Simulation summary

| formula | space group | system | theory | remark | result |
|---|---|---|---|---|---|
| Cl1 Fe2 Sb1 | - | ultrathin sheet | DFT-PBEsol | - | mean distance to the nearest neighbour 2.453 Å; height between the outermost atoms 3.669 Å; lattice constant a 3.413 Å; mean distance from the Sb site to its 4 nearest neighbours 2.616 Å |
| Pb2TiSnO6 | Amm2 | +1.2% shear strain between [010] and [001] | DFT-PBEsol | doubtful: the cells may differ in a second way, such as a distortion that only some of them made, so their differences needn't come from the stated change | mean distance to the nearest neighbour 2.046 Å; shortest distance from O to its first shell of neighbours 1.797 Å; longest distance from O to its first shell of neighbours 2.276 Å |
| MgSnO2 | P4mm | on the lattice of CdSnO2 | PBE+D3(BJ) | - | mean distance to the nearest neighbour 2.076 Å; mean distance from the Mg site to its 4 nearest neighbours 2.024 Å |
| C1 Mo1 Ti1 | No. 119 | ε_biax = +1% in the (001) plane, all other strains zero | DFT-PBE | - | mean distance to the nearest neighbour 2.045 Å; shortest distance from Mo to its first shell of neighbours 2.000 Å; longest distance from Mo to its first shell of neighbours 2.160 Å |
| Mo1 Nb1 O5 | No. 38 | ε = -1.5% along [001], all other strain components zero | DFT-PBEsol | - | mean distance to the nearest neighbour 1.894 Å; shortest distance from Mo to its first shell of neighbours 1.898 Å; longest distance from Mo to its first shell of neighbours 2.061 Å |
| Al2 Cu2 Se3 Te1 | No. 5 | ε = +1.6% along [100], all other strain components zero | DFT-PBE | - | mean distance to the nearest neighbour 2.473 Å; shortest distance from Al to its first shell of neighbours 2.452 Å; longest distance from Al to its first shell of neighbours 2.634 Å |
| Mo1 S1 Te3 W1 | No. 156 | ε = +2% along [1-100], all other strain components zero | rVV10 | - | mean distance to the nearest neighbour 2.667 Å; shortest distance from Mo to its first shell of neighbours 2.746 Å; longest distance from Mo to its first shell of neighbours 2.764 Å |
| marcasite-type iron diselenide | No. 58 | ε = +3% along [001], all other strain components zero | DFT-PBE | doubtful | mean distance to the nearest neighbour 2.378 Å; shortest distance from Fe to its first shell of neighbours 2.378 Å; longest distance from Fe to its first shell of neighbours 2.417 Å |
| scandium nitride (ScN) | No. 225 | at the lattice parameters of NbN | DFT-PBE | - | mean distance to the nearest neighbour 2.209 Å; mean distance from the Sc site to its 6 nearest neighbours 2.209 Å |
| Ge2 O8 Si1 Sn1 | No. 10 | [001]–[010] shear strain: +3.38% | DFT-PBE | - | mean distance to the nearest neighbour 1.874 Å; shortest distance from Sn to its first shell of neighbours 2.000 Å; longest distance from Sn to its first shell of neighbours 2.115 Å |
| In5 P1 Sb4 | No. 160 | [0001]–[1-100] shear strain: +4.5% | DFT-PBE | - | mean distance to the nearest neighbour 2.776 Å; shortest distance from P to its first shell of neighbours 2.592 Å; longest distance from P to its first shell of neighbours 2.763 Å |
| cubic double perovskite Sr2ZnMoO6 | - | ε_biax = -3% in the (110) plane, all other strains zero | DFT-PBE | - | mean distance to the nearest neighbour 2.080 Å; shortest distance from O to its first shell of neighbours 1.892 Å; longest distance from O to its first shell of neighbours 2.044 Å |